Calculations on W2TaC2N (Amm2) with DFT-r2SCAN yield a shear modulus of 279 GPa and a Young's modulus of 674 GPa. Calculations on Sc2S3 (P63/m) with DFT-r2SCAN yield a shear modulus of 33 GPa and a Young's modulus of 81 GPa.